MgIn₂Se₄ (space group I-42m), under biaxial strain of +0.8% in the (110) plane; WC; mean atomic volume 28.0 Å^3/atom
Ba2LaBiO6 (space group C2/m); PBEsol+D3; enthalpy of formation -2.63 eV atom⁻¹
Zr₂ZnGa (space group P4/mmm); MACE-MPA-0 (machine-learned potential); enthalpy of formation -0.40 eV atom⁻¹
SrZnAsH (space group P3m1); DFT (PBEsol) (remark: doubtful); static dielectric constant κ 17.3